r2SCAN+U gives Mn3WO6 (R-3) a theoretical bandgap of the Li-filled structure of 1.85 eV.
r2SCAN+U gives orthorhombic SrBiVO5 (Pbca, no. 61) (element: Li) a theoretical bandgap of the Li-filled structure of 0.90 eV.
r2SCAN+U predicts that CuV5O12 (C2) has a theoretical bandgap of the Li-filled structure of 0.35 eV.